Computed values

L21 Ni2MnAl; r²SCAN; Ni magnetic moment: 0.61 μB; Mn magnetic moment: 3.63 μB; Al magnetic moment: -0.04 μB
Au6Ga (No. 148); r²SCAN (remark: elastically unstable); elastic stiffness constant C11: 176 GPa; elastic stiffness constant C12: 128 GPa; elastic stiffness constant C13: 103 GPa; elastic stiffness constant C33: 137 GPa; elastic stiffness constant C44: -6.1 GPa; elastic stiffness constant C14: 21.5 GPa
ErNiO3 (P21/c); r²SCAN+U; 5d-projected electron count per Er site in the occupied bands: 1.2; occupied Er 5d band center relative to the valence band maximum: -3.59 eV; 3d-projected electron count per Ni site in the occupied bands: 8.1; occupied Ni 3d band center relative to the valence band maximum: -3.71 eV; 2p-projected electron count per O site in the occupied bands: 5.0; occupied O 2p band center relative to the valence band maximum: -3.01 eV
Zr3NbTe8 (No. 166); r²SCAN+rVV10; 4d-projected electron count per Zr site in the occupied bands: 2.9; 4d-projected electron count per Nb site in the occupied bands: 4.2; mean energy of the filled niobium 4d states measured from the Fermi level: -2.69 eV; 5s-projected electron count per Te site in the occupied bands: 1.8; mean energy of the filled tellurium 5s states measured from the Fermi level: -11.18 eV; 5p-projected electron count per Te site in the occupied bands: 4.3